Simulation summary

## ZrGeO4 (I41/amd)
PBEsol results
hole mass (harmonic mean over directions): 2.344 m_e
shear modulus (Hill average): 84.41 GPa
Young's modulus (Hill average): 222.7 GPa
elastic constant C11: 354.7 GPa
elastic constant C12: 79.61 GPa
elastic constant C13: 142.4 GPa

## cesium potassium bromide (CsKBr2) (Fm-3m)
LDA results
hole mass (harmonic mean over directions): 0.981 m_e
shear modulus (Hill average): 9.38 GPa
Young's modulus (Hill average): 24.68 GPa
elastic constant C11: 42.30 GPa
elastic constant C12: 12.44 GPa

## ZnGePAs (Cc)
r2SCAN results
hole mass (harmonic mean over directions): 0.173 m_e

## Na2TlTaSe4 (I-42m)
r2SCAN results
hole mass (harmonic mean over directions): 0.733 m_e

## Mg7Se6Te (R3m)
r2SCAN results
hole mass (harmonic mean over directions): 0.534 m_e

## In2SiGeO7 (P21)
PBEsol results
remark: doubtful
hole mass (harmonic mean over directions): 1.769 m_e

## AgHg2GaSe3S (Cm)
HSE06 results
hole mass (harmonic mean over directions): 0.220 m_e
energy of mixing from AgHg2GaSe4 and AgHg2GaS4 in the I-42m structure: 2.833 meV/atom

## Mg2SiGeAs4 (I-4)
PBEsol results
hole mass (harmonic mean over directions): 0.198 m_e
shear modulus (Hill average): 25.88 GPa
Young's modulus (Hill average): 67.78 GPa
elastic constant C11: 92.15 GPa
elastic constant C12: 44.38 GPa

## lithium potassium mercury telluride (LiKHgTe) (F-43m)
PBEsol results
hole mass (harmonic mean over directions): 0.361 m_e

## BaAu2SiS3Se (P1)
TASK results
hole mass (harmonic mean over directions): 0.569 m_e

## sodium beryllium arsenide (NaBeAs) (P4/nmm)
SCAN results
hole mass (harmonic mean over directions): 0.302 m_e
energy relative to the P63/mmc structure: 25.28 meV/atom

## Sr3Sc2Cu2O5Se2 (I4/mmm)
PBEsol results
hole mass (harmonic mean over directions): 0.779 m_e
shear modulus (Hill average): 35.75 GPa
Young's modulus (Hill average): 95.45 GPa
elastic constant C11: 181.2 GPa
elastic constant C12: 94.61 GPa

## ZnGa2SSe3 (P1)
PBEsol results
hole mass (harmonic mean over directions): 0.309 m_e
shear modulus (Hill average): 27.13 GPa
Young's modulus (Hill average): 67.51 GPa
Poisson's ratio (Hill average): 0.244
longitudinal speed of sound in a polycrystal: 4.027 km/s
transverse speed of sound in a polycrystal: 2.343 km/s

## HgBe2S2Se (R3m)
r2SCAN results
hole mass (harmonic mean over directions): 0.383 m_e

## Y3Sc2Al2N7 (I4/mmm)
r2SCAN results
hole mass (harmonic mean over directions): 0.373 m_e

## magnesium mercury telluride (MgHgTe2) (P3m1)
r²SCAN+rVV10 results
hole mass (harmonic mean over directions): 0.149 m_e

## cesium potassium lead fluoride (CsKPbF6) (P3m1)
r2SCAN results
remark: doubtful
hole mass (harmonic mean over directions): 5.463 m_e

## H2Sb2ZrO6 (P-3m1)
LDA results
remark: doubtful: it relaxed to a cell whose proportions differ from the given one's by over 8%
hole mass (harmonic mean over directions): 1.993 m_e

## Ag2AlBSe4 (I-4)
r2SCAN results
hole mass (harmonic mean over directions): 0.772 m_e
shear modulus (Hill average): 17.86 GPa
Young's modulus (Hill average): 49.32 GPa
highest zone-centre vibration of the computed cell: 539.4 cm⁻¹
Poisson's ratio (Hill average): 0.381
longitudinal speed of sound in a polycrystal: 4.136 km/s

## strontium calcium hafnium nitride (SrCaHf2N4) (P4mm)
vdW-DF2 results
hole mass (harmonic mean over directions): 0.668 m_e

## CsNaLiTaS4 (I-4)
PBEsol results
hole mass (harmonic mean over directions): 1.416 m_e
shear modulus (Hill average): 9.66 GPa
Young's modulus (Hill average): 25.61 GPa
highest zone-centre vibration of the computed cell: 429.9 cm⁻¹
energy of mixing from CsNa2TaS4 and CsLi2TaS4 in the I-42m structure: -8.900 meV/atom
Poisson's ratio (Hill average): 0.326

## barium platinum oxide (Ba2PtO4) (Cmmm)
PBEsol results
remark: doubtful: the gap is so narrow that the bands may be inverted
hole mass (harmonic mean over directions): 1.085 m_e

## YPSe4 (P-1)
r²SCAN+rVV10 results
remark: doubtful
hole mass (harmonic mean over directions): 1.158 m_e

## magnesium zinc selenide (MgZn2Se3) (Imm2)
PBEsol results
hole mass (harmonic mean over directions): 0.301 m_e
shear modulus (Hill average): 22.42 GPa
Young's modulus (Hill average): 59.64 GPa
Poisson's ratio (Hill average): 0.330
longitudinal speed of sound in a polycrystal: 4.380 km/s